Calculations on MgZnSSe (P3m1) with LDA yield a heat of formation of -1.05 eV per atom. With LDA, we obtain for trigonal TaVS2Se2 (P3m1) (remark: doubtful: it includes the strain energy of another functional's geometry) a heat of formation of -0.99 eV per atom. With PBEsol, we obtain for tetragonal magnesium metatitanate (MgTiO3) (I4/mcm) a heat of formation of -2.82 eV per atom. When MgTiO3 (R-3) is measured, the formation enthalpy is -1572.6 kJ/mol (298.15 K, solution calorimetry). With SevenNet-0 (machine-learned potential), we obtain for rhombohedral SbGa3P4 (R3m) a heat of formation of -0.25 eV per atom. With PBEsol, we obtain for cubic Ti4CN3 (Pm-3m) a heat of formation of -1.73 eV per atom. Calculations on TaO2Cl (P4/mmm) with SevenNet-0 (machine-learned potential) yield a heat of formation of -2.36 eV per atom. Calculations on hexagonal CuBeAs (P63/mmc) with revPBE yield a heat of formation of 0.17 eV per atom. With PBE, we obtain for cubic Er3Co6Al2 (Im-3m) a heat of formation of -0.36 eV per atom. With r2SCAN, we obtain for monoclinic In3B5As8 (Pm) (remark: doubtful: it includes the strain energy of another functional's geometry) a heat of formation of 0.24 eV per atom. Calculations on orthorhombic CdZnSiO4 (Pmc21) with PBEsol yield a heat of formation of -1.84 eV per atom. With SevenNet-0 (machine-learned potential), we obtain for rhombohedral bismuth arsenide (BiAs) (R3m) a heat of formation of -0.01 eV per atom. Calculations on hexagonal Ti4AlC2Sb (P-6m2) with r2SCAN (remark: doubtful: it includes the strain energy of another functional's geometry) yield a heat of formation of -0.78 eV per atom. With PBEsol+SOC, we obtain for tetragonal IrAgCuAl9 (P4mm) (remark: doubtful: it includes the strain energy of another functional's geometry) a heat of formation of -0.15 eV per atom. With PET-OMat-S (machine-learned potential), we obtain for monoclinic Cd5S3Se2 (Cm) a heat of formation of -0.63 eV per atom. With LDA, we obtain for monoclinic W4FeNiB4 (C2/m) (remark: doubtful: it includes the strain energy of another functional's geometry) a heat of formation of -0.52 eV per atom. Calculations on rhombohedral TaNb4N5 (R-3m) with PBE yield a heat of formation of -0.94 eV per atom.